Simulation summary

## arsenic(III) chloride (AsCl3) (P212121, #19)
r2SCAN+rVV10 results
electron effective mass: 1.30 m0

## KLiAgF6 (C2, #5)
r2SCAN results
electron effective mass: 31.00 m0

## KCuCl4 (P21/c, #14)
r2SCAN+rVV10 results
electron effective mass: 7.00 m0

## rhombohedral lanthanum tungsten nitride
r2SCAN results
electron effective mass: 1.10 m0